Ge2SeS (Pmc21), P on S's site by r2SCAN+rVV10, against HSE06's band edges => acceptor level above the VBM 0.09 eV, energy separation between the deepest defect level and the nearest band edge 0.09 eV
Ba3Ag4Cd4 (#71) by r2SCAN => atomic volume 28.1 Å³/atom